First-principles data

compound  space group  system  functional  remark  result  observed
tetragonal ScSbGa4Al2N8  I-4m2  -  DFT-PBE  -  theoretical density 5.002 g/cm³; ⟨d_NN⟩ 1.975 Å; cell length a 6.624 Å; cell length c 9.255 Å; avg. NN distance at the Sb site (4 neighbors) 2.203 Å  -
trigonal barium cadmium antimonide BaCd2Sb2  P-3m1  -  DFT-PBE  doubtful  average DOS within approximately ±0.2 eV of the Fermi level 0.044 states/eV per atom  -
A7 antimony  -  (10-10) plane strained biaxially by -2.25%  DFT-PBE  doubtful: the k-mesh, or the interpolation on it, may be too coarse  average DOS within approximately ±0.2 eV of the Fermi level 0.106 states/eV per atom  -
tetragonal Th3Pb2 intermetallic  P4/mbm  -  DFT-PBEsol  -  stiffness matrix element C33 108.8 GPa; stiffness matrix element C44 49.67 GPa; ν_H 0.293; polycrystalline longitudinal sound velocity 3.297 km s⁻¹; polycrystalline transverse sound velocity 1.784 km s⁻¹; θ_D^el 189.8 K  -
perovskite potassium magnesium hydride  -  (001) plane strained biaxially by +0.75%  SevenNet-l3i5 (machine-learned potential)  -  lowest optical phonon frequency at Γ (imaginary shown as negative) 168.4 cm-1  -
tetragonal mercury indium aluminum telluride HgInAlTe4  I-4  -  DFT-PBEsol  -  cell length a 6.128 Å; cell length c 12.25 Å; theoretical density 6.159 g/cm³; ⟨d_NN⟩ 2.691 Å  -
6H-SiC  P63mc  started as P63mc (form 2)  HSE06@PBE  -  calculated minimum direct band gap 4.160 eV  SiC (3C, F-43m): smallest direct gap = 6.0 eV (298 K)
cubic silver  Im-3m  -  DFT-PBEsol  -  average DOS within approximately ±0.2 eV of the Fermi level 0.280 states/eV per atom; avg. Fermi velocity v_F 13.80 10⁵ m/s; stiffness matrix element C11 106.6 GPa; stiffness matrix element C12 116.7 GPa; stiffness matrix element C44 67.03 GPa  -
tetragonal RuNiCu intermetallic  I4mm  -  PET-MAD-S 1.6 (machine-learned potential)  -  V/N 12 Å^3/atom  -
rhombohedral chromium molybdenum carbide CrMoC2  R-3m  (0001) plane strained biaxially by +1%  MACE-MPA-0 (machine-learned potential)  -  ΔE vs. the undeformed cell 2.695 meV per atom; average in-plane normal stress (+ tensile, − compressive) 4.537 GPa  -
Ge3Si  P-3m1  +1% biaxial strain in the (11-20) plane  PET-OMAD-S (machine-learned potential)  -  ΔE vs. the undeformed cell 2.153 meV per atom; average in-plane normal stress (+ tensile, − compressive) 1.547 GPa  -
SrPb3  Pm-3m  +1% biaxial strain in the (111) plane  PET-OMAD-S (machine-learned potential)  -  ΔE vs. the undeformed cell 1.346 meV per atom; average in-plane normal stress (+ tensile, − compressive) 0.690 GPa  -